According to DFT-PBEsol, monoclinic CuInF4 in #12 has a lowest q = 0 optical phonon frequency ν_opt (minus sign if imaginary) of 25.84 cm⁻¹.

According to AM05, orthorhombic ordered Sn0.75Si0.25O2 in #47 (+1% (010) biaxial strain) has an electron effective mass m* of 0.16 m₀.

At the rev-vdW-DF2 level, trigonal AlPN2 in #156 (at the lattice parameters of AlBN2) shows a calculated bandgap of 0.00 eV.

At the DFT-PBE level, In5AlSbPAs4 in Pm shows a formation enthalpy of -0.23 eV atom⁻¹.

At the DFT-PBEsol level, hexagonal HfMoN2 in #187 shows a volume of 10.5 Å³/atom.

At the CHGNet 0.3.0 (machine-learned potential) level, cubic Fe5Co3 in #229 (+3% (111) biaxial strain) shows a volume of 12.0 Å³/atom.

According to GW (G₀W₀@PBE), SrBr2 in Fm-3m (on the lattice of SrCl2) has a calculated lowest direct bandgap of 6.429 eV.

According to DFT-PBE, cubic PrYAl4 in #216 has a total magnetic moment per atom of 0.43 μ_B/atom.

At the DFT-PBE level, Pb2BiNbO6 in P4/mmm (on the lattice of Ba2BiNbO6) shows an average DOS within approximately ±0.2 eV of the Fermi level of 0.135 states/eV per atom.

At the DFT-PBEsol level, CsCoCl3 in P63/mmc (at 1 GPa) (remark: doubtful: the average over energy may be far from the value at the Fermi level itself, and can even change the other way) shows an average DOS within approximately ±0.2 eV of the Fermi level of 0.850 states/eV per atom.

At the WC level, cubic ZnRh in #221 shows an average DOS within approximately ±0.2 eV of the Fermi level of 0.769 states/eV per atom and an avg. Fermi velocity v_F of 4.778 10⁵ m/s.

According to DFT-PBEsol, TiNbAs2Cl2 in P2/m has a mean bond length between the Ti site and its 6 nearest neighbours of 2.486 Å.